Compound; Symmetry; System; Method; Remark; Result
monoclinic Mg₃(AsO₄)₂ (magnesium orthoarsenate); P2₁/c, no. 14; -; r²SCAN; -; static dielectric constant 5.6
tetragonal CaHfV₂O₈; I-4m2, no. 119; -; r²SCAN; -; "strongest infrared line 775 cm-1; strongest infrared line's intensity 6234 km/mol; total infrared intensity 12847 km/mol; highest polar longitudinal frequency 981 cm-1"
monoclinic BiInS₃; P2₁/m, no. 11; -; r2SCAN+rVV10 and r2SCAN; -; mean longitudinal polar phonon 30 meV
monoclinic MgHgSe₂; Cm, no. 8; temp. 300 K; r2SCAN+rVV10; -; "lattice thermal conductivity 1.3 W/(m K); isotopically pure lattice thermal conductivity 1.3 W/(m K); lattice thermal conductivity in 100 nm grains 1.0 W/(m K); lattice thermal diffusivity 0.81 mm²/s; isochoric heat capacity 1.58 MJ/(m³ K); heat capacity weighted anharmonic linewidth percent of frequency 5.6"
BiP4O12; C2/c; -; r²SCAN; -; "rms displacement at 298 K (O, a) 0.105 Å; rms displacement at 298 K (O, b) 0.103 Å; rms displacement at 298 K (O, c) 0.114 Å"
olivine magnesium orthogermanate; -; -; r²SCAN; -; "mean phonon frequency (Mg) 320 cm-1; mean phonon frequency (Ge) 304 cm-1; mean phonon frequency (O) 477 cm-1"
monoclinic NaCoPO₄ (sodium cobalt(II) phosphate); P2₁/c, no. 14; -; r2SCAN+U; -; "mean on site force constant (Na) 58 N/m; mean on site force constant (Co) 212 N/m; mean on site force constant (P) 1012 N/m; mean on site force constant (O) 341 N/m"
orthorhombic YNbPt₂Sn₂; Pmn2₁, no. 31; holes; HSE06 + spin-orbit coupling; -; "Seebeck coefficient at 600 K (doping 1e+18 per cm³) 622 μV/K; Seebeck coefficient at 600 K (doping 1e+19 per cm³) 425 μV/K; Seebeck coefficient at 600 K (doping 1e+20 per cm³) 230 μV/K; Seebeck coefficient at 600 K (doping 1e+21 per cm³) 75 μV/K"
trigonal Ba₃ZrSn₂O₉; P-3m1, no. 164; CB electrons; HSE06 + spin-orbit coupling; -; "Seebeck coefficient at 300 K (doping 1e+18 per cm³) -357 μV/K; Seebeck coefficient at 300 K (doping 1e+19 per cm³) -172 μV/K; Seebeck coefficient at 300 K (doping 1e+20 per cm³) -49 μV/K"
monoclinic K₂LiBO₃; C2, no. 5; holes; HSE06 + spin-orbit coupling; The holes are so heavy that they may hop rather than move in bands, which the calculation assumes; "Seebeck coefficient at 900 K (doping 1e+18 per cm³) 839 μV/K; Seebeck coefficient at 900 K (doping 1e+19 per cm³) 640 μV/K; Seebeck coefficient at 900 K (doping 1e+20 per cm³) 442 μV/K; Seebeck coefficient at 900 K (doping 1e+21 per cm³) 241 μV/K"
Ruddlesden–Popper Li₂SrTa₂O₇; Cmcm, no. 63; -; r²SCAN; -; "mean phonon frequency (Li) 341 cm-1; mean phonon frequency (Sr) 137 cm-1; mean phonon frequency (Ta) 182 cm-1; mean phonon frequency (O) 427 cm-1"
monoclinic C₄H₆ClCuN₁₀; P2/c, no. 13; CB electrons; HSE06 + spin-orbit coupling; The electrons are so heavy that they may hop rather than move in bands, which the calculation assumes; "Seebeck coefficient at 900 K (doping 1e+18 per cm³) -583 μV/K; Seebeck coefficient at 900 K (doping 1e+19 per cm³) -551 μV/K; Seebeck coefficient at 900 K (doping 1e+20 per cm³) -354 μV/K; Seebeck coefficient at 900 K (doping 1e+21 per cm³) -150 μV/K"
matlockite (lead fluorochloride); P4/nmm, no. 129; holes; r2SCAN + spin-orbit coupling; -; "Seebeck coefficient at 600 K (doping 1e+18 per cm³) 770 μV/K; Seebeck coefficient at 600 K (doping 1e+19 per cm³) 571 μV/K; Seebeck coefficient at 600 K (doping 1e+20 per cm³) 373 μV/K; Seebeck coefficient at 600 K (doping 1e+21 per cm³) 179 μV/K"
Zr2Be17; R-3m; -; r2SCAN + spin-orbit coupling; The undoped crystal's own electrons and holes change the coefficient by 10 μV/K or more up to 10²¹ per cm³ at 300 K, up to 10²¹ at 600 K and up to 10²¹ at 900 K, and the second set's often at heavier doping and lower temperature too. Those values hang on the overlap, and on giving electrons and holes the same relaxation time; "undoped Seebeck coefficient (300 K) 2 μV/K; undoped Seebeck coefficient (600 K) 4 μV/K; undoped Seebeck coefficient (900 K) 5 μV/K"
rhombohedral ZnO (zinc(II) oxide); R3m, no. 160; CB electrons; r2SCAN + spin-orbit coupling; -; "highest power factor over relaxation time (300 K) 1.7 ×10¹⁰ W/(m K² s); highest power factor over relaxation time (600 K) 4.8 ×10¹⁰ W/(m K² s); highest power factor over relaxation time (900 K) 8.8 ×10¹⁰ W/(m K² s)"
monoclinic Na₄FeO₃; Cc, no. 9; -; r2SCAN+U; -; "rms displacement at 298 K (Na, a) 0.130 Å; rms displacement at 298 K (Na, b) 0.120 Å; rms displacement at 298 K (Na, c) 0.129 Å; rms displacement at 298 K (Fe, a) 0.093 Å; rms displacement at 298 K (Fe, b) 0.100 Å; rms displacement at 298 K (Fe, c) 0.098 Å"